DFT results

Q: What does HSE06 give for Cd3I5Cl (P31m)?
A: The least vertical distance from the electrons' band to the next, near its edge, in HSE06, up to 5 eV is 0.20 eV and the limited density-of-states mass of the electrons in HSE06 is 0.34 mₑ.